crystal; space group; system; theory; density of states within about 0.2 eV of the Fermi level [states/eV per atom]
La5CoAu2; Pbam, no. 55; (100) surface, 4.5 Å film; DFT-PBEsol; 1.298